Calculated properties

Task: estimate the DFT (PBEsol) result for GaAl₆NAs₆ (#8) (on the lattice of GaAl6NP6) (remark: doubtful: the gap is so narrow that the bands may be inverted).
Answer: harmonic average of the effective mass of holes over crystal directions 0.345 m_e

Q: What does HSE06+D3(BJ) give for C₂H₁₄F₄O₅TeZr (#2) (remark: doubtful)?
A: The harmonic average of the effective mass of holes over crystal directions is 8.398 m_e.

Q: What does DFT (PBEsol) give for SnPb₃STe₃ (#156)?
A: The harmonic average of the effective mass of holes over crystal directions is 0.161 m_e.

Q: What does DFT (r2SCAN) give for IrAsS (#31)?
A: The harmonic average of the effective mass of holes over crystal directions is 0.452 m_e and the median of the energy distribution of optical transitions is 4.378 eV.

Q: What does LAK give for MgScNO (#57) (at 1.5 GPa) (remark: doubtful)?
A: The harmonic average of the effective mass of holes over crystal directions is 0.529 m_e.

Task: estimate the r²SCAN-L result for WAlO4 (C2/m) (+2% biaxial strain in the (100) plane) (remark: doubtful).
Answer: harmonic average of the effective mass of holes over crystal directions 6.256 m_e

Q: What does DFT (r2SCAN) give for LaAlP₂O₆ (#166) (at 15 GPa) (remark: doubtful)?
A: The harmonic average of the effective mass of holes over crystal directions is 2.773 m_e.

Task: estimate the DFT (LDA) result for Na2H4InO4Br (P4/nmm) (on the lattice of Na2H4InO4Cl) (remark: doubtful).
Answer: harmonic average of the effective mass of holes over crystal directions 1.305 m_e

Task: estimate the DFT (LDA) result for chalcopyrite copper aluminum diselenide (+3% biaxial strain in the (100) plane, other dimensions held).
Answer: harmonic average of the effective mass of holes over crystal directions 0.331 m_e, energy relative to the unstrained structure 18.74 meV atom⁻¹ and average of the two in-plane principal stresses (tension taken as positive) 4.404 GPa

Q: What does TM give for C2H4O2SSe (Pc) (at 1.5 GPa)?
A: The harmonic average of the effective mass of holes over crystal directions is 1.425 m_e.

Q: What does N12 give for Ca₄Ti₃O₁₀ (#139)?
A: The harmonic average of the effective mass of holes over crystal directions is 1.346 m_e.

Task: estimate the DFT (LDA) result for Zn₃InAlS₆ (#146).
Answer: harmonic average of the effective mass of holes over crystal directions 0.690 m_e